| formula | case | method | mean electron mass [electron masses] | measured |
|---|---|---|---|---|
| hexagonal ZnSe | +0.75% biaxial strain in the (0001) plane | PBEsol | 0.09 | unstrained ZnSe (F-43m): electron mass 0.1451 m_e (polaron mass, cyclotron resonance) |